Si(110) with a single hydrogen atom chemisorbed on each first-layer silicon atom, etch step (*Si)(*SiH)SiF2 + HCl(g) → (*SiH)SiClF2 + *SiH (HCl breaking the Si-Si back bond; once the site has reacted with 1 HF), lateral cell size: 1.25 nm²
functional: transition-state theory on HSE06-D3(BJ)//r2SCAN+rVV10 with a CCSD(T) cluster correction
remark: r2SCAN+rVV10 missed its lab check on barriers
log₁₀[r(1 Torr, 25 °C)/s⁻¹] for reaction from the gas phase (r per free site): -29.9
log₁₀[r(1 Torr, 250 °C)/s⁻¹] for reaction from the gas phase (r per free site): -15.8
log₁₀[r(1 Torr, 600 °C)/s⁻¹] for reaction from the gas phase (r per free site): -8.2
log₁₀ of the surface reaction rate constant k (s⁻¹) from the adsorbed state at 25 °C: -23.8
log₁₀ of the surface reaction rate constant k (s⁻¹) from the adsorbed state at 250 °C: -8.5